With PBEsol, we obtain for tetragonal B2CaH8 (P4_2/m, tetragonal) a lattice parameter along the a axis of 6.579 Å and a c-axis lattice parameter of 4.312 Å. Experiment gives it a = 6.947, c = 4.366 Å (β).
With r2SCAN, we obtain for Zr10Ga6N (P-31m) a lattice parameter along the a axis of 8.087 Å and a c-axis lattice parameter of 5.703 Å.
With r2SCAN, we obtain for the point defect Zr_{Ti} (site 2 of 2) in orthorhombic GaOTi3 (Cmcm, orthorhombic) (1-in-18 replacement) a lattice parameter along the a axis of 3.132 Å, a b of 10.59 Å, a c-axis lattice parameter of 8.228 Å, a mean distance between the dopant and its 2 nearest neighbours of 2.212 Å and a relative change in volume per atom of 1.565 %.
Calculations on B substituting for C (site 2 of 8) in MoSi7C8 (P3m1) (12.5% B) with PBEsol yield a lattice parameter along the a axis of 3.096 Å, a c-axis lattice parameter of 21.00 Å, a mean distance between the dopant and its 4 nearest neighbours of 1.998 Å and a relative change in volume per atom of 2.470 %.
Calculations on SnSi5Ge6 (P2) with r2SCAN yield a lattice parameter along the a axis of 5.640 Å, a b of 5.643 Å and a c-axis lattice parameter of 8.889 Å.
Calculations on Cd2Zn4S5Se (Cm) with r2SCAN yield a lattice parameter along the a axis of 6.808 Å, a b of 3.931 Å and a c-axis lattice parameter of 19.77 Å.
Calculations on orthorhombic SiTiW (Pnma, orthorhombic) with r2SCAN yield a lattice parameter along the a axis of 6.713 Å, a b of 3.362 Å, a c-axis lattice parameter of 8.060 Å, a density of 9.484 g cm⁻³, an average nearest-neighbour interatomic distance of 2.518 Å and a separation of the closest pair of atoms of 2.476 Å.
With PBEsol, we obtain for monoclinic CaI4Tl2 (C2/m, monoclinic) a lattice parameter along the a axis of 14.66 Å, a b of 4.608 Å, a c-axis lattice parameter of 9.396 Å, a density of 5.688 g cm⁻³, an average nearest-neighbour interatomic distance of 3.172 Å and a conventional-cell β of 118.4 degrees.